Calculated properties

a-HfO2 (6.7 OH/nm²), ZrCl4 adsorbed on a full inhibitor layer of butanethiol (bound by BuSH + OH* → C4H9S* + H2O; 3.3 per nm²), surface cell area 1.19 nm² by transition-state theory on r2SCAN+rVV10 (remark: not checked against measurements; one patch of a glass that a learned potential made; with estimated vibrations) -> activation energy of non-dissociative desorption at 250 °C (Arrhenius) 1.56 eV, log10 of the frequency factor for molecular desorption in s⁻¹ at 250 °C 19.1, base-10 logarithm of the rate constant for desorption of the intact molecule in s⁻¹ at 150 °C 0.5, base-10 logarithm of the rate constant for desorption of the intact molecule in s⁻¹ at 250 °C 4.0, base-10 logarithm of the rate constant for desorption of the intact molecule in s⁻¹ at 350 °C 6.5